Computed values

formula; symmetry; system; theory; remark; result
rhombohedral InAl₃As₂Sb₂; R3m; lattice fixed to that of InAl₃P₂Sb₂; HSE12s; -; calculated smallest valence-to-conduction band gap at the same k-point 1.351 eV
cubic Ti₂WNi; Fm-3m; -; DFT (LDA); -; "density of states within about 0.2 eV of the Fermi energy 0.478 states/eV per atom; mean Fermi speed 3.194 10⁵ m/s"
cubic ZrWNb₂; Fm-3m; lattice fixed to that of ZrWMo₂; DFT-r2SCAN; -; "density of states within about 0.2 eV of the Fermi energy 1.197 states/eV per atom; mean Fermi speed 5.388 10⁵ m/s; orientationally averaged unscreened plasma frequency 8.490 eV; direction-averaged ρλ 4.394 10⁻¹⁶ Ω m²"
orthorhombic CaGeO₃; Cmcm; -; PET-MAD-S 1.6 (machine-learned potential); -; "orientation-averaged phonon thermal conductivity at room temperature 18.15 W m-1 K-1; orientation-averaged phonon thermal conductivity at room temperature for isotopically pure material 18.59 W m-1 K-1"
tetragonal SiGe₃O₈; P-4; -1.2% (001) biaxial strain; DFT-HSE06; -; volume per atom 15.9 Å3/atom
Mg2ZnO3; Cc; -2.4% biaxial strain in the (001) plane; DFT-HSE06; -; calculated E_gap 4.28 eV
LuAlB2O6; R-3; -; PET-OMAD-S (machine-learned potential); without LO-TO splitting; maximum zone-center phonon frequency (no LO-TO splitting) 1230 1/cm
orthorhombic GaBNAs; Amm2; -; rev-vdW-DF2; -; volume per atom 16.7 Å3/atom